Simulation summary

[GAM] beta-WP2, (100) slab, 4.7 Å thick (remark: doubtful: it includes the strain energy of another functional's geometry): surface energy per unit area = 2.22 J/m²
[PBEsol+DMFT] quadruple perovskite YMn3Al4O12 (remark: not the ground state): long-time d-shell moment in the paramagnet (maximum over sites) = 3.955 μB, instantaneous d-shell moment (maximum over sites) = 4.032 μB
[HSE06] Sr4PdZn3 (Pmm2), neutral Zn vacancy (site 1 of 3), 32-atom cell: D(E) averaged from about 0.4 eV below to about 0.4 eV above EF = 0.580 states/eV per atom
[r²SCAN+D3(BJ)] platinum lead bismuth iodide (PtPbBi6I12) (R-3, no. 148), Br substituting for I (3-fold site), sublattice concentration 1/24: cell parameter a = 15.98 Å, c = 11.02 Å, mean distance between the dopant and its 3 nearest neighbours = 3.055 Å, relative change in volume per atom = -0.452 %